* triclinic Mg2InWO6 (P1): r2SCAN+U Mg a-axis RMS displacement at 298 K 0.071 angstrom, b-axis RMS displacement of Mg at 298 K 0.071 angstrom, Mg c-axis RMS displacement at 298 K 0.075 angstrom, In a-axis RMS displacement at 298 K 0.061 angstrom, b-axis RMS displacement of In at 298 K 0.062 angstrom, In c-axis RMS displacement at 298 K 0.066 angstrom
* silica (101) (I-42d) grown on gallium nitride (110) (F-43m): r2SCAN+rVV10 interface separation energy 1.90 J m-2, interface dipole (ID) 1.02 eV
* P63/mmc Zr(0001) on P3121 GaPO4(0001): r2SCAN+rVV10 interface dipole (ID) 1.08 eV
* Pd12Au6Sn (R-3): r2SCAN meta-GGA electric field gradient Vzz at Au -1.17 ×10²¹ V/m², Au quadrupolar asymmetry parameter ηQ 0.47, magnitude of e²qQ/h at the Au site 15.5 MHz, highest ν_NQR(Au) 8.03 MHz
* cubic BaZn3Sn4O12 (Im-3), Al at the Zn position, in the growth regime where the defect forms most readily: r2SCAN with HSE06 band edges (remark: further charges may be stable) ΔHf (EF = E_VBM + Eg/2) -0.13 eV
* tetragonal ScPd4Au4 (I4/mmm), Mössbauer signal from 197Au nuclei: r2SCAN meta-GGA quadrupolar splitting for Au -1.18 mm/s, electric field gradient Vzz at Au -11.1 ×10²¹ V/m², Au quadrupolar asymmetry parameter ηQ 0.12
* CoFeS4 (P2/m): r2SCAN with spin–orbit coupling magnetocrystalline anisotropy K 0.098 MJ/m³, E_MAE 0.051 meV per magnetic atom
* alpha-titanium(II) oxide: r2SCAN+U Ti 3d PDOS per atom integrated over occupied states 2.5, occupied Ti 3d band centre relative to the VBM -2.71 eV, O 2p PDOS per atom integrated over occupied states 5.0, occupied O 2p band centre relative to the VBM -6.31 eV
* Rb2HgNpCl6 (R3): r2SCAN+U electric field gradient Vzz at Hg 1.02 ×10²¹ V/m², Hg quadrupolar asymmetry parameter ηQ 0.00, magnitude of e²qQ/h at the Hg site 9.58 MHz, highest ν_NQR(Hg) 4.79 MHz
* rhombohedral Sc3CrS6 (R-3): r2SCAN with spin–orbit coupling orbital contribution to the Cr magnetic moment with spins oriented along the c axis -0.019 μ_B, Cr orbital magnetic moment (spin quantization axis along a) -0.017 μ_B
* Ba3Sr12In (P4/mmm): r2SCAN meta-GGA electric field gradient Vzz at In 8.80 ×10²¹ V/m², In quadrupolar asymmetry parameter ηQ 0.00, magnitude of e²qQ/h at the In site 164 MHz, highest ν_NQR(In) 27.4 MHz
* La2Mn2GeSi (P4mm): r2SCAN with spin–orbit coupling orbital contribution to the Mn magnetic moment with spins oriented along the c axis 0.004 μ_B, Mn orbital magnetic moment (spin quantization axis along a) 0.003 μ_B
* orthorhombic Sr2ScGaSe5 (Cmc2_1): r2SCAN+rVV10 and r2SCAN h⁺ polaron eff. mass 1.6 m_e
* SrP2 (P21/c): r2SCAN meta-GGA h⁺ polaron eff. mass 0.98 m_e
* barium titanate (100) (Amm2) with a carbon (100) (Fd-3m) overlayer: r2SCAN+rVV10 with HSE06 band edges valence-band edge of the film above that of the substrate 2.48 eV, conduction-band edge of the film above that of the substrate 4.27 eV
* rhombohedral Eu3ThAl8 (R3m): r2SCAN+U Curie–Weiss temperature 40 K
* Mn2RuIr (P4/mmm): r2SCAN with spin–orbit coupling magnetocrystalline anisotropy K -15.1 MJ/m³, E_MAE -2.5 meV per magnetic atom
* monoclinic strontium gallate (P2_1), vanadium at the Ga position, site 2a: 0.22 0.67 0.72: r2SCAN with HSE06 band edges (remark: further charges may be stable) zero-phonon line (ZPL) for hole capture at q = +1 2.66 eV, Franck–Condon relaxation energy on hole trapping by the +1 charge state 1.13 eV, mean energy of the phonons coupled to hole capture by a centre of charge +1 82 meV, Huang–Rhys factor (lower bound) for hole capture in the +1 charge state 13.7, classical NMP hole-capture barrier (initial charge state +1) 0.51 eV, Eem (radiative h⁺ capture, initial charge +1) 1.53 eV
* orthorhombic yttrium oxide fluoride (Pnma): r2SCAN meta-GGA a-axis thermal pressure coefficient at 300 K 3.4 MPa/K, temperature derivative of thermal pressure in the b direction at 300 K 4.3 MPa/K, thermal pressure slope ∂Pth/∂T along c at 300 K 2.6 MPa/K
* dolomite-type SrMg(CO3)2, temp. 300 K: r2SCAN meta-GGA single-grain lattice thermal conductivity κl (a axis, 100 nm grain) 2.7 W/mK, grain-interior phonon thermal conductivity parallel to b at 100 nm grain size 2.7 W/mK, κL ∥ c (within one 100 nm grain) 1.8 W/mK
* tetragonal TaNbNi14 (P4/mmm): r2SCAN meta-GGA average Bader volume of Ta 12.2 Å^3, average Bader volume of Nb 11.9 Å^3, average Bader volume of Ni 11.2 Å^3
* monoclinic C8H10K2N2Zn (C2/c), free carriers (electrons): r2SCAN with spin–orbit coupling highest power factor normalised by the relaxation time at 300 K 7.1 ×10¹⁰ W/(m K² s), highest power factor normalised by the relaxation time at 600 K 8.4 ×10¹⁰ W/(m K² s), highest power factor normalised by the relaxation time at 900 K 10 ×10¹⁰ W/(m K² s)
* orthorhombic MgPt3O6 (Cmmm), O vacancy, 8p site (0.21, 0.37, 0): HSE06 hybrid DFT (remark: further charges may be stable) (-/0) defect level above the top of the valence band 0.33 eV, (-/0) defect level below the bottom of the conduction band 1.00 eV
* hexagonal Sc2O2Se (P6_3/mmc): r2SCAN with spin–orbit coupling relaxation-time-normalized electrical conductivity of the undoped crystal at 600 K 1.2e-05 ×10¹⁸ per Ω m s